First-principles data

ZrRhPt (space group P6_3/mmc, #194) / DFT-r2SCAN / interband ε2 (0.5 eV) 62 / interband ε2 (0.75 eV) 35 / interband ε2 (1 eV) 20 / interband ε2 (1.25 eV) 20 / interband ε2 (1.5 eV) 18 / interband ε2 (2 eV) 30
Sc4HfRh5 (space group P4/mmm, #123) / DFT-r2SCAN / interband ε2 (0.5 eV) 59 / interband ε2 (0.75 eV) 36 / interband ε2 (1 eV) 27 / interband ε2 (1.25 eV) 21 / interband ε2 (1.5 eV) 16 / interband ε2 (2 eV) 10
Sr2Mg3ZnSn4 (space group P-4m2, #115) / DFT-r2SCAN / interband ε2 (3 eV) 21 / interband ε2 (5 eV) 4.6
LaYRu (space group P-62m, #189) / DFT-r2SCAN / interband ε2 (0.5 eV) 76 / interband ε2 (0.75 eV) 48 / interband ε2 (1 eV) 32 / interband ε2 (1.25 eV) 34 / interband ε2 (1.5 eV) 35 / interband ε2 (2 eV) 27
NbMnNiPt (space group Pmmm, #47) / DFT-r2SCAN / interband ε2 (3 eV) 26 / interband ε2 (5 eV) 8.2
Y4PdPt5 (space group C2/m, #12) / DFT-r2SCAN / interband ε2 (0.5 eV) 70 / interband ε2 (0.75 eV) 51 / interband ε2 (1 eV) 32 / interband ε2 (1.25 eV) 23 / interband ε2 (1.5 eV) 20 / interband ε2 (2 eV) 17
SrAg2In2 (space group I4/mmm, #139) / DFT-r2SCAN / interband ε2 (0.5 eV) 44 / interband ε2 (0.75 eV) 40 / interband ε2 (1 eV) 20 / interband ε2 (1.25 eV) 24 / interband ε2 (1.5 eV) 22 / interband ε2 (2 eV) 16
Y3InC3 (space group Pmma, #51) / DFT-r2SCAN / interband ε2 (3 eV) 9.7 / interband ε2 (5 eV) 7.2